Calculated properties

Be3Zr2O7 in P-42_1m, H interstitial defect by the study of a defect in HSE06 (with r²SCAN's lattice and size correction) -> depth of the hydrogen interstitial donor level below the conduction band edge, from HSE06 1.65 eV, defect acceptor charge transition level (CTL) relative to E_V from the HSE06 hybrid functional 3.76 eV, ionisation energy of the defect's deepest level with respect to the nearer band edge (HSE06) 1.65 eV, HSE06 ΔE_form(H_i, q = +1) at the top of the valence band with the chemical potential taken from H2 gas -1.96 eV
NaLiNd7Al3O16 in Cm, H interstitial defect by the study of a defect in HSE06 (in r²SCAN's lattice) (remark: 4f levels left out) -> depth of the hydrogen interstitial donor level below the conduction band edge, from HSE06 0.67 eV, defect acceptor charge transition level (CTL) relative to E_V from the HSE06 hybrid functional 3.51 eV, ionisation energy of the defect's deepest level with respect to the nearer band edge (HSE06) 0.67 eV, HSE06 ΔE_form(H_i, q = +1) at the top of the valence band with the chemical potential taken from H2 gas -2.39 eV
Nb3O4(PO4)2F in P21/c, interstitial H by the study of a defect in HSE06 (in r²SCAN+rVV10's lattice) -> depth of the hydrogen interstitial donor level below the conduction band edge, from HSE06 0.01 eV, ionisation energy of the defect's deepest level with respect to the nearer band edge (HSE06) 0.01 eV, HSE06 ΔE_form(H_i, q = +1) at the top of the valence band with the chemical potential taken from H2 gas -3.02 eV
HgCd2F6 in Immm, H interstitial defect by a hydrogen-like model (on r²SCAN+rVV10's band mass) (remark: a hydrogen-like estimate) -> depth of the hydrogen interstitial donor level below the conduction band edge, from HSE06 0.08 eV, ionisation energy of the defect's deepest level with respect to the nearer band edge (HSE06) 0.08 eV
lithium gallium oxide in I4_1/amd, H interstitial defect by the study of a defect in HSE06 (with r²SCAN+rVV10's lattice and size correction) -> depth of the hydrogen interstitial donor level below the conduction band edge, from HSE06 0.48 eV, defect acceptor charge transition level (CTL) relative to E_V from the HSE06 hybrid functional 4.95 eV, ionisation energy of the defect's deepest level with respect to the nearer band edge (HSE06) 0.48 eV, HSE06 ΔE_form(H_i, q = +1) at the top of the valence band with the chemical potential taken from H2 gas -1.49 eV
Be3WN4 in P63mc, interstitial H by the study of a defect in HSE06 (with r²SCAN+rVV10's lattice and size correction) -> depth of the hydrogen interstitial donor level below the conduction band edge, from HSE06 0.56 eV, defect acceptor charge transition level (CTL) relative to E_V from the HSE06 hybrid functional 3.96 eV, ionisation energy of the defect's deepest level with respect to the nearer band edge (HSE06) 0.56 eV, HSE06 ΔE_form(H_i, q = +1) at the top of the valence band with the chemical potential taken from H2 gas -1.32 eV
TiSn2O6 in Pbcn, H interstitial defect by the study of a defect in HSE06 (with r²SCAN's lattice and size correction) -> depth of the hydrogen interstitial donor level below the conduction band edge, from HSE06 0.56 eV, ionisation energy of the defect's deepest level with respect to the nearer band edge (HSE06) 0.56 eV, HSE06 ΔE_form(H_i, q = +1) at the top of the valence band with the chemical potential taken from H2 gas -2.62 eV
Ca3HgMo4O16 in P-4, H interstitial defect by the study of a defect in HSE06 (with r²SCAN+rVV10's lattice and size correction) -> depth of the hydrogen interstitial donor level below the conduction band edge, from HSE06 0.31 eV, ionisation energy of the defect's deepest level with respect to the nearer band edge (HSE06) 0.31 eV, HSE06 ΔE_form(H_i, q = +1) at the top of the valence band with the chemical potential taken from H2 gas -2.10 eV